Computed values

At the GGA-PBEsol level, Ti2TaNbRu2Al10 in I4/mmm shows a near-Fermi-level density of states (DOS, window half-width ≈ 0.4 eV) of 0.646 states/eV per atom. At the GGA-PBEsol level, Ta6VCrMn8 in I4/mmm, No. 139 shows a near-Fermi-level density of states (DOS, window half-width ≈ 0.4 eV) of 0.683 states/eV per atom, a GH of 109.5 GPa, an isotropic Young's modulus in the Voigt–Reuss–Hill (VRH) scheme of 288.1 GPa, an elastic stiffness c11 of 397.0 GPa, an elastic stiffness c12 of 230.1 GPa and an elastic stiffness c13 of 149.4 GPa. According to GGA-PBEsol, MnW5 in Cmmm, No. 65 (ferromagnetically ordered) has a near-Fermi-level density of states (DOS, window half-width ≈ 0.4 eV) of 0.769 states/eV per atom, a spin polarization near the Fermi level of 34.62 % and a largest local spin magnetic moment μ_spin of 1.526 μ_B. According to LDA, Ge8SiC7 in P3m1, No. 156 has a near-Fermi-level density of states (DOS, window half-width ≈ 0.4 eV) of 0.244 states/eV per atom. At the LDA level, Ti3Nb2V2N7 in R3m shows a near-Fermi-level density of states (DOS, window half-width ≈ 0.4 eV) of 0.589 states/eV per atom. According to r2SCAN+D3(BJ), NbW3Se7Te in P3m1, No. 156 ([1-100] axis strained uniaxially by +3%) has a near-Fermi-level density of states (DOS, window half-width ≈ 0.4 eV) of 0.237 states/eV per atom, a strain energy of 8.393 meV atom⁻¹ and an axial stress under uniaxial loading (tensile positive) of 4.302 GPa. At the r²SCAN level, LaY5As6 in C2/m, No. 12 ((010) in-plane biaxial strain of -1%) shows a near-Fermi-level density of states (DOS, window half-width ≈ 0.4 eV) of 0.088 states/eV per atom, a strain energy of 2.798 meV atom⁻¹ and a mean biaxial stress (tension positive) of -1.723 GPa. At the r²SCAN level, Pt2Al in Pnma (+1.5% biaxial strain in the (100) plane, other dimensions held) shows a near-Fermi-level density of states (DOS, window half-width ≈ 0.4 eV) of 0.357 states/eV per atom, a strain energy of 9.995 meV atom⁻¹ and a mean biaxial stress (tension positive) of 7.024 GPa. At the TM level, NiAg in Pmma, No. 51 (ferromagnetically ordered) shows a near-Fermi-level density of states (DOS, window half-width ≈ 0.4 eV) of 1.254 states/eV per atom, a spin polarization near the Fermi level of -38.56 % and a largest local spin magnetic moment μ_spin of 0.346 μ_B. At the GGA-PBEsol level, ordered Hf0.5Zr0.5C in P3m1, No. 156 shows a near-Fermi-level density of states (DOS, window half-width ≈ 0.4 eV) of 0.171 states/eV per atom and an energy relative to the P63/mmc ordering of 8.784 meV atom⁻¹. According to LDA, ordered CuSn0.5Si0.5P2 in Aem2, No. 39 has a near-Fermi-level density of states (DOS, window half-width ≈ 0.4 eV) of 0.395 states/eV per atom. At the LDA level, Ni2Au4Cu3Sn3 in P3m1 (remark: doubtful: the cells may differ in a second way, such as a distortion that only some of them made, so their differences needn't come from the stated change) shows a near-Fermi-level density of states (DOS, window half-width ≈ 0.4 eV) of 0.464 states/eV per atom. At the LDA level, ordered Pb2ZnSe2.5Te0.5 in P-3m1, No. 164 shows a near-Fermi-level density of states (DOS, window half-width ≈ 0.4 eV) of 0.092 states/eV per atom. According to GFN1-xTB (tight binding), Nb2Mo3Se10 in Cm, No. 8 (at 3 GPa) (remark: doubtful: the average over energy may be far from the value at the Fermi level itself, and can even change the other way) has a near-Fermi-level density of states (DOS, window half-width ≈ 0.4 eV) of 0.623 states/eV per atom. At the HSE level, Sc3CoRh2Pt6 in C2/m, No. 12 ((001) in-plane biaxial strain of -3.6%) shows a near-Fermi-level density of states (DOS, window half-width ≈ 0.4 eV) of 0.395 states/eV per atom, a spin polarization near the Fermi level of 1.63 %, a largest local spin magnetic moment μ_spin of 2.443 μ_B, a strain energy of 60.14 meV atom⁻¹ and a mean biaxial stress (tension positive) of -19.17 GPa. At the HSE level, MnRu2Ga in R-3m, No. 166 ((10-10) in-plane biaxial strain of -0.75%) shows a near-Fermi-level density of states (DOS, window half-width ≈ 0.4 eV) of 0.477 states/eV per atom, a largest local spin magnetic moment μ_spin of 3.663 μ_B, a strain energy of 2.078 meV atom⁻¹ and a mean biaxial stress (tension positive) of -3.423 GPa. At the HSE12 level, ordered Sc2MnFeSi1.5Ge0.5 in Pm, No. 6 (ε_biax = +3% in the (010) plane, all other strains zero) shows a near-Fermi-level density of states (DOS, window half-width ≈ 0.4 eV) of 0.254 states/eV per atom, a spin polarization near the Fermi level of -53.58 % and a largest local spin magnetic moment μ_spin of 4.138 μ_B. According to rev-vdW-DF2, CoPt4Fe3 in I4/mmm, No. 139 (remark: not the ground state; doubtful: the run may have ended in a false, metastable or unconverged electronic or spin state) has a near-Fermi-level density of states (DOS, window half-width ≈ 0.4 eV) of 1.416 states/eV per atom, a spin polarization near the Fermi level of -11.72 % and a largest local spin magnetic moment μ_spin of 2.791 μ_B. At the LAK level, In3Bi3Se7S in R3m, No. 160 shows a near-Fermi-level density of states (DOS, window half-width ≈ 0.4 eV) of 0.244 states/eV per atom. At the GGA-PBEsol level, Sn3Zn3Se4Te2 in P3m1, No. 156 (in the Hg3Zn3Se4Te2 lattice) shows a near-Fermi-level density of states (DOS, window half-width ≈ 0.4 eV) of 0.366 states/eV per atom. At the WC level, Pb3Si13 in R3m, No. 160 (at 2 GPa) shows a near-Fermi-level density of states (DOS, window half-width ≈ 0.4 eV) of 0.158 states/eV per atom. According to r²SCAN, Ti3VC2P2 in P-3m1, No. 164 ([0001] axis strained uniaxially by +2.4%) has a near-Fermi-level density of states (DOS, window half-width ≈ 0.4 eV) of 0.440 states/eV per atom, a strain energy of 6.478 meV atom⁻¹ and an axial stress under uniaxial loading (tensile positive) of 6.989 GPa. According to LDA, NbSi2C3 in P3m1, No. 156 (at 6 GPa) has a near-Fermi-level density of states (DOS, window half-width ≈ 0.4 eV) of 0.236 states/eV per atom. At the revTPSS level, NiCo2Al3 in I4/mmm, No. 139 shows a near-Fermi-level density of states (DOS, window half-width ≈ 0.4 eV) of 0.447 states/eV per atom, a spin polarization near the Fermi level of 16.25 % and a largest local spin magnetic moment μ_spin of 0.658 μ_B.